Computed values

Formula; Symmetry; Case; Method; Remark; Result
lanthanum cerium aluminum oxide LaCeAl2O6; #155; -; r2SCAN+U; -; "quadrupole coupling size (Al) 0.225 MHz; highest NQR line (Al) 0.066 MHz"
N2S3Sm4; #12; -; r2SCAN shifted to the HSE06 gap; 4f levels left out; "calculated onset above band gap 0.92 eV; onset of direct absorption at 10 per μm 3.47 eV; direct absorption at 589 nm 0.00 per μm; efficiency of an ideal solar cell 0.5 μm thick by direct absorption 6.7 %"
cerium tantalum oxide Ce5Ta2O12; #12; -; r2SCAN+U; -; volume 15 Å³/atom
barium yttrium iron oxide Ba2YFeO6; #225; -; r2SCAN+U shifted to the HSE06 gap; -; "refractive index at long wavelengths 2.44; electronic permittivity 5.96; refractive index at 589 nm 2.80; onset of direct absorption at 1 per μm 2.34 eV; calculated onset above band gap 0.36 eV; onset of direct absorption at 10 per μm 2.49 eV"
HfTi3C2As2; P3m1; -; r²SCAN; -; states at the Fermi level 0.68 per eV per atom
La3FeSn intermetallic; #221; Fe-57 Mossbauer data; r²SCAN; -; "isomer shift against α-iron (Fe) -0.34 mm/s; quadrupole splitting (Fe) 0.00 mm/s"
U3Co3Sb4; I-43d; -; r²SCAN; -; "plasma frequency 0.38 eV; rms Fermi velocity 0.73 ×10⁵ m/s; resistivity times mean free path 276 ×10⁻¹⁶ Ω m²; spin polarisation of current 100 %"
C12H17FN2O3; #2; -; r2SCAN+rVV10; -; distance to the next valence band 0.18 eV
MgRh3Al2; P-3m1; -; r²SCAN; -; states at the Fermi level 0.21 per eV per atom
BaScSi; P4/nmm; -; r²SCAN; -; "log moment slope with log volume 1.31; hydrostatic bulk modulus 38.6 GPa"
rubidium scandium oxide RbSc3O5; #62; -; r²SCAN; -; r2SCAN gap without the coupling 4.43 eV
TiTaRh2 intermetallic; #123; -; r²SCAN; -; "field gradient Vzz (Ti) 0.89 ×10²¹ V/m²; field gradient's asymmetry (Ti) 0.05; quadrupole coupling size (Ti) 5.34 MHz; highest NQR line (Ti) 1.14 MHz; field gradient Vzz (Ta) -4.73 ×10²¹ V/m²; field gradient's asymmetry (Ta) 0.06"